{"formula": "rock-salt lutetium monoselenide", "xc": "anisotropic Eliashberg theory in PBEsol", "anisotropic Eliashberg Tc [K]": 5.1}
{"formula": "Li3MgB4", "sg": "P-6m2", "xc": "r2SCAN", "volume per atom [A^3/atom]": 10.9}
{"formula": "KNa4Cl5", "sg": "I4/m", "xc": "HSE06", "calculated band-gap energy [eV]": 6.51}
{"formula": "Li3YBi2", "sg": "Pmn21", "xc": "r²SCAN+rVV10", "volume per atom [A^3/atom]": 23.5}